DFT results

formula; symmetry; functional; modulus of elasticity in shear [GPa]; Young's modulus (Y) [GPa]
Cs2Ni3Se4; Ibam; r2SCAN; 18; 45
InLiSe2; I41/amd, tetragonal; r2SCAN; 30; 73
Be8Zn2Se7S3; P1, triclinic; r2SCAN+rVV10; 53; 131
PtY2Sb2; R3m, rhombohedral; r2SCAN; 42; 107
CoNi2NaO4; P21/m, monoclinic; r2SCAN+U+rVV10; 109; 272
Na3BO3; P63/m, hexagonal; r2SCAN; 29; 75
Ga2PtTa3C; Fd-3m, cubic; r2SCAN; 134; 336
Zn2GaSbN4; Pna21; r2SCAN+rVV10; 81; 210
Mo4Ta2C5; P2/m, monoclinic; r2SCAN; 202; 504
Pd4CsAs2; Cmmm, orthorhombic; r2SCAN; 23; 60
Al2BeSiN4; C2221, orthorhombic; r2SCAN; 125; 312
WIn2O6; P321, trigonal; r2SCAN; 64; 170
VAg2Cs4AsTe8; P-1, triclinic; r2SCAN+rVV10; 6; 16
CuPt-ordered In0.5Ga0.5P; R3m, rhombohedral; r2SCAN; 43; 108
PaCa2B6C6; Pbam, orthorhombic; PBEsol; 120; 291
Zr5Sb4; P63/mcm, hexagonal; r2SCAN; 51; 134
TiFeN2; I41/amd, tetragonal; r2SCAN; 149; 373
ZnRuNi6; Fm-3m, cubic; r2SCAN; 94; 245
NaLaMgTeO6; P21; r2SCAN; 70; 177
Cu3B2O6; I-4, tetragonal; r2SCAN+U+rVV10; 37; 92
Tc2MoSi; P42/n, tetragonal; r2SCAN; 104; 275
W2As3; C2/m; r2SCAN; 85; 214
LiLa2BiO6; P21/c; r2SCAN; 45.3; 117
NiMg2Sc; Cmcm, orthorhombic; r2SCAN; 28; 72
V4Rb3CsF12; P63/mmc, hexagonal; r2SCAN+U; 15; 40
ZnRh2MnSb; P3m1, trigonal; r2SCAN; 52; 138
NiZnO2; R-3m, rhombohedral; r2SCAN+U; 85; 225
FeGd2SbO7; Imma, orthorhombic; r2SCAN+U; 98; 250
TaTi3RbSi6As2; Amm2, orthorhombic; r2SCAN; 58; 144
LaTiSbO6; P2/m; r2SCAN; 57; 152
Cu2Zr2Sc; I4/mmm, tetragonal; PBEsol; 40; 107
AgPd7O12; P2/m; r2SCAN; 52; 143